First-principles data

* W substitution for Si at the (011) TB in MnP-type NiSi, solute concentration at the boundary of 1 atom/0.66 nm²: r2SCAN (remark: not checked against measurements) solute binding energy at the most stable site relative to a substitutional site in bulk NiSi, negative if bound -0.05 eV
* orthorhombic H₂NaPd₃ (space group Cmmm), r2SCAN-optimized geometry with lattice parameters c < a < b: PBEsol + Boltzmann transport with a constant mean free path (remark: the same calculation in r2SCAN missed its lab check; the mean Hall coefficient's sign depends on the scattering that is assumed; so anisotropic that a polycrystal's value can lie far from the mean) normal Hall coefficient at 295 K (low field along a, negative for n-type conduction) 0.195 ×10⁻¹⁰ m³/C, ordinary RH (B ∥ b, B → 0, 295 K) 0.722 ×10⁻¹⁰ m³/C, initial slope dρ_H/dB of the ordinary Hall resistivity at 295 K for B ∥ c (negative if electron-like) 0.675 ×10⁻¹⁰ m³/C, directionally averaged low-field Hall coefficient R0 at T = 295 K 0.531 ×10⁻¹⁰ m³/C
* silicon (Si), complex of the silicon self-interstitial and antimony at a substitutional site (Siᵢ–Sb_Si), charge 0, spin 1/2, about Cs symmetry, nucleus: Si with 4 Si at 2.33 to 2.36 Å, 5.25 Å from the atom with the most spin, mean of 2 alike: r2SCAN on HSE06 geometries Voronoi atomic spin population ρ 0.015 electrons
* a-HfO₂ with an OH site density of 6.7 sites/nm², reaction Ru(tmm)(CO)3 → Ru(tmm)(CO)2* + CO (Ru(tmm)(CO)3 = tricarbonyl(trimethylenemethane)ruthenium) at a full inhibitor layer of acetylacetone (enol) (bound by Hacac + OH* → C5H7O2* + H2O; 3.3 per nm²), less one molecule per cell,, surface cell area 1.19 nm²: HSE06-D3(BJ)//r2SCAN+rVV10 (remark: not checked against measurements; from a constrained structure, not a true saddle; one patch of a glass that a learned potential made) ETS relative to the separated reactants 1.85 eV, Ea from the adsorbed state 2.41 eV, ΔE‡ shift of the TS level by the inhibitor (inhibited − uninhibited, best site on each) 1.13 eV
* InGaZnO₄ (amorphous, low density, 4.75 g/cm³), O atom (bonded to 1 In, 1 Ga and 1 Zn; 3.39 Å from the defect) at interstitial H (charge -1; as a hydroxyl; nearest metals Ga at 2.4 Å, Zn at 2.7 Å, In at 2.7 Å, In at 2.9 Å and Ga at 2.9 Å): r2SCAN (remark: such values missed their lab check; a learned potential made the glass; it may ionize in a larger cell; metals trap two of the electrons, and in HSE06 such forms are almost never as stable as charge +1) ¹⁷O quadrupole coupling constant (C_Q) 4.87 MHz, η (EFG) 0.08
* initially bare Ir(111), after adsorbing 5.2 Br per nm², removal of one surface atom as Ir(g), 0.76 nm² cell: RPBE//r2SCAN+rVV10 (remark: not checked against measurements; an upper bound) lowest-energy removal cost among the sites examined, any ligands taken off the surface 6.86 eV
* bare (010) face of alpha-phase MoO₃, ligand transfer O* + CCl4 → O-CCl3* + Cl*, which hands Cl to a top Mo atom (originally bonded to 6 O), 1.29 nm² supercell: r2SCAN+rVV10 (remark: the slab may be too thin) Cl-Mo distance of the newly formed bond in the product 2.31 Å, C-O distance of the newly formed bond in the product 1.37 Å
* one silver atom on an unsupported 1H-WS₂ monolayer with two neighbouring sulfur vacancies on the upper side, at the energy maximum along the penetration reaction coordinate: r2SCAN+rVV10 height above the mid-plane of the sheet -0.17 Å, Bader charge of Ag -0.13 e, Hirshfeld magnetic moment of Ag 0.05 μB, total magnetic moment 1 μB, nearest-neighbour Ag–S distance 2.38 Å, nearest-neighbour Ag–W distance 2.42 Å
* SiC (4H polytype, (000-1) face, H-covered), neutral S atom on C's site, cell area 0.98 nm²: r2SCAN+rVV10 (remark: the dopant has lost some of that site's bonds) Hirshfeld charge of the S atom (in the top atomic layer) -0.12 e
* the reaction cyclo[C(CH2CH3)(O)CCHCHCH]* + O* → cyclo[C(CH2CH3)(O)CCCHCH]* + OH* on Ru(10-15): harmonic transition-state theory on r2SCAN+rVV10//rev-vdW-DF2 (remark: the same calculation in rev-vdW-DF2 missed its lab check on barriers) log10(kf/s⁻¹) at 200 °C, per site at unit coverages -2.5, log10(kf/s⁻¹) at 300 °C, per site at unit coverages 0.3, log10(kf/s⁻¹) at 400 °C, per site at unit coverages 2.2, log10(k_rev/s⁻¹) at 300 °C, per site at unit coverages 1.0
* single gas-phase pair of neutral Mo and Hf atoms, lowest-energy electronic solution found, vs. two non-interacting atoms: scalar-relativistic Hartree-Fock (remark: not checked against measurements; lacks spin-orbit coupling, which matters here) interaction energy ΔE_int at 1.1 Å 132.7 eV, interaction energy ΔE_int at 1.2 Å 82.66 eV, interaction energy ΔE_int at 1.3 Å 51.90 eV, interaction energy ΔE_int at 1.4 Å 32.84 eV, interaction energy ΔE_int at 1.5 Å 20.90 eV, interaction energy ΔE_int at 1.6 Å 13.33 eV
* gaseous ZnH(SiMe3)⁻, doublet, anion of: hydrido(trimethylsilyl)zinc: ωB97X-D3(BJ) (remark: the ion is at best metastable) Hirshfeld charge on Zn -0.20 e, Hirshfeld charge of the monatomic H ligand on the Zn center -0.26 e, Hirshfeld charge on the trimethylsilyl ligand -0.54 e, Hirshfeld spin density on Zn 0.67, Hirshfeld atomic spin population of the lone hydrogen atom on the central zinc 0.05, Hirshfeld spin population on the trimethylsilyl ligand 0.28
* 4H-silicon carbide (space group P6₃mc), complex of a carbon vacancy and boron replacing silicon (V_C–B_Si), h site of C, k site of Si, net magnetization 0 μB in the +1 charge state and 1 μB in the 0 charge state, +1 charge state in a metastable structure: HSE06 ΔQ in the one-dimensional configuration coordinate diagram (+1/0) 1.49 amu^½ Å, maximum atomic displacement between charge states +1 and 0 0.16 Å
* N on O's site in amorphous Ga-Zn oxide (Ga:Zn = 1:5), at an O site originally bonded to Ga at 1.80 Å, Ga at 1.82 Å, Zn at 1.96 Å: r2SCAN (remark: a learned potential made the glass; not checked against measurements, and a related check on crystals missed; the RPA puts such levels lower in energy; one site in one model; includes a lasting rearrangement of the glass) trap depth Ec − Et (+/-) 0.92 eV
* the gas-phase ion-pair formation e⁻ + GaMe(OAc) → GaMe⁺ + OAc⁻ + e⁻: CCSD(T)//ωB97X-D3(BJ) (remark: not checked against measurements) thermodynamic threshold (T = 0 K) 7.79 eV
* Ce-doped t-ZrO₂ (P42/nmc, 3.12% Ce on cation sites), zero stress, one Zr₃₁CeO₆₄ special quasirandom structure (SQS): HSE06 (remark: not checked against measurements) shortest cell edge in the pseudocubic setting 5.085 Å, intermediate pseudocubic lattice parameter 5.085 Å, length of the longest pseudocubic cell edge 5.210 Å
* cubic AlZr₃ (space group Pm-3m), aluminum vacancy (V_Al): PBEsol (remark: the same calculation in r2SCAN missed its lab check on diffusion in compounds) effective defect formation energy in the stoichiometric compound at 300 °C 2.26 eV
* LiPtAl2 (space group Fm-3m), r2SCAN structure: r2SCAN + Boltzmann transport with a constant mean free path (remark: this method missed its lab check) Hall carrier concentration nH at 295 K (from the magnitude of the mean RH) 2.66 ×10²² cm⁻³, Hall mobility μH at 295 K per nanometer of mean free path 2.18 cm² V⁻¹ s⁻¹
* fluorinated β-Ga₂O₃(010) with 11.6×10¹⁴ F/cm², reaction Ga* + 3 F* + SiCl4(g) → Ga vacancy + GaF2Cl(g) + SiFCl3(g) at a top Ga atom (originally bonded to 3 F and 2 O), 1.37 nm² supercell: HSE06-D3(BJ)//r2SCAN+rVV10 (remark: r2SCAN+rVV10 missed its lab check on which materials etch; the surface is metastable, as it has a lower form) overall reaction energy per removed atom 3.44 eV
* the aqueous cleavage of the B-N bond of B(NH2)(OH)-NHB(NH2)2 (a cluster model of boron nitride) by HF with H3O⁺, 3 further explicit waters, etchant at 1 mol/L, its parts already together, associative path: ωB97M-V/C-PCM//B3LYP-D4 (remark: this method missed its lab check; no saddle was found, so a constrained structure stands in for it) ΔG(separated reactants → B-N cleavage TS3) at 25 °C -20.0 kJ mol⁻¹
* a-Si₃N₄ with 4.3 NH₂ sites and 4.3 NH sites per nm² of surface, C atom (in C4F5; bonded to 2 C and F; C-C 1.33 to 1.43 Å, C-F 1.37 Å) of reacted hexafluorobutadiene (split into C4F5 (on N) and F (on Si)), adsorption density 0.86 nm⁻²: r2SCAN+rVV10 (remark: one small patch, and a learned potential made the glass; the surface is metastable, as it has a lower form; other products may be lower) height along the surface normal, measured from the adsorbate-free slab's topmost heavy atom 1.8 Å
* Mg adatom on a free-standing 1T-ZrS₂ monolayer containing a single top-layer S vacancy: RPBE on r2SCAN+rVV10 geometries (remark: not checked against measurements) through-sheet diffusion barrier from above, starting at the landing site 2.10 eV, Eb(bottom→top) through the sheet, referenced to the landing site 2.06 eV
* Si dangling bond backed by three Si atoms near the interface of SiO₂ on Si₀.₇₅Ge₀.₂₅(001) under strain to Si, 0.8 Å into the Si0.75Ge0.25 from interface 2, total charge -1, reaction: Si-H → H in one of that atom's back bonds: HISS (remark: one path at one site in one model; a carrier stays in the bands, so the reacting atoms have another charge; the same calculation in HSE06 missed its lab check) forward energy barrier 1.90 eV, backward barrier 0.37 eV, energy of reaction (final minus initial state) 1.53 eV
* the aqueous cleavage of the Si-O bond of SiF3-OSO2OH (a cluster model of SiO2 in sulfuric acid) by HF with H3O⁺, 3 further explicit waters, etchant at 1 mol/L, its parts already together, associative path: ωB97M-V/SMD//B3LYP-D4 (remark: this method missed its lab check) electronic energy of the reactant complex relative to the isolated reactants -80.2 kJ mol⁻¹, ΔE_elec of TS1 (Si–F formation, H transfer) vs. separated reactants -62.9 kJ mol⁻¹, electronic energy of the intermediate adduct with respect to the isolated reactants -106.7 kJ mol⁻¹, Eel(TS2, Si–O cleavage) − Eel(separated reactants) -106.2 kJ mol⁻¹, ΔEel(separated reactants → product complex) -109.4 kJ mol⁻¹
* H⁻ formation from gaseous LaH₂(OH) by electron-induced ion-pair dissociation, leaving LaH(OH)⁺: B2GP-PLYP-D3(BJ)//ωB97X-D3(BJ) (remark: not checked against measurements) thermodynamic threshold (T = 0 K) 7.51 eV
* bare α-Al2O3(0001), recoil ejection of O from the surface, kick along the outward normal to the O atom, which has 3 O-Al bonds to the surface and lies 0.14 Å below the highest atom, 1.37 nm² cell at 0 K, one trajectory after a recoil of 14.14 eV: r2SCAN molecular dynamics spin moment inside the atomic spheres of the oxygen at 39.6 fs 1.15 μB, spin moment inside the atomic spheres of the oxygen at 47.93 fs 1.22 μB, spin moment inside the atomic spheres of the oxygen at 58.55 fs 1.29 μB, spin moment inside the atomic spheres of the oxygen at 69.98 fs 1.33 μB, spin moment inside the atomic spheres of the oxygen at 81.94 fs 1.32 μB
* antipolar ZrO₂ (orthorhombic, Pbca, No. 61) with cation-site occupancies of 3.12% La and 3.12% Y and a compensating O-site vacancy fraction of 1.56%, zero stress, one Zr₃₀LaYO₆₃ special quasirandom structure (SQS): r2SCAN+rVV10 average effective coordination number of La 6.3, average first-shell bond length of La 2.404 Å, average effective coordination number of Zr 6.7, average first-shell bond length of Zr 2.147 Å, average effective coordination number of Y 6.8, average first-shell bond length of Y 2.269 Å
* single adsorbed Mo atom on Mo(110) surface-alloyed with Bi to 25% of the top layer: r2SCAN+rVV10 (remark: this method missed its lab check on metal adatoms; the adatom is metastable, as it's lower once it enters or rearranges the surface; the adatom is partly embedded, or the surface buckles under it; the added element's arrangement is assumed) atomic adsorption energy with respect to the isolated atom (negative means binding) -3.694 eV
* amorphous In-Ga-Zn oxide (In:Ga:Zn = 3:2:1), Ga atom (neighbours O at 1.84, 1.84 and 1.88 Å; H at 1.59 Å; nearest metal Ga at 3.00 Å; 1.59 Å from the defect) at an O vacancy holding two H (charge 0; as two H on metals; the missing O was bonded to 2 In, 1 Ga and 1 Zn; nearest metals Zn at 1.9 Å, Ga at 2.1 Å, In at 2.5 Å, In at 3.1 Å and In at 3.6 Å): LAK ΔSCF on r2SCAN geometries (remark: not checked against measurements; a learned potential made the glass) Ga 2p core-level shift (CLS) from the mean Ga binding energy in the pristine film -0.18 eV
* the gas-phase ion-pair formation e⁻ + Co(C2H4) → Co⁻ + C2H4⁺ + e⁻: r2SCAN-D4//ωB97X-D3(BJ) (remark: not checked against measurements; a ground state's spin is unsure) thermodynamic threshold (T = 0 K) 10.36 eV
* the gas-phase reaction H2O + SiH(OSiH3)3 → H2 + Si(OH)(OSiH3)3, second reactant: a molecular model of a hydride; surface modeled: silica: PBE0-D3(BJ)//ωB97X-D3(BJ) (remark: not checked against measurements) 298 K reaction enthalpy -99.7 kJ mol⁻¹
* single gas-phase pair of neutral Na and Rh atoms, CM-frame energies, classical scattering off the repulsive wall of the lowest electronic state found: scalar-relativistic MP2 (remark: not checked against measurements) σMT(E = 100 eV) 3.33 Å², σMT(E = 300 eV) 1.98 Å²